First-principles data

orthorhombic antipolar Hf₀.₅Zr₀.₅O₂ (space group No. 61, Pbca) containing aluminum on 18.8% of its cation sites and charge-balancing oxygen vacancies on 4.69% of its O sites, σ = 0, single SQS configuration, Hf₁₃Zr₁₃Al₆O₆₁
functional: DFT (PBEsol)
remark: not checked against measurements
total energy difference with respect to the polar Pca2_1 polymorph: -2.9 meV per formula unit